Simulation summary

When Zr2Cd2P3Cl3 (C2/m, no. 12) (under uniaxial strain of +3% in the [001] direction) is calculated with PBE+D3(BJ), the volume is 22.5 Å³ per atom.